DFT results

GaAs (111)B (clean, 2x2 reconstruction), neutral Ge atom on Ga's site, surface supercell of 1.66 nm²
functional: r2SCAN+rVV10
remark: includes a rearrangement of the surface
mean length of the Ge atom's bonds to the host (in the sixth atomic layer): 2.52 Å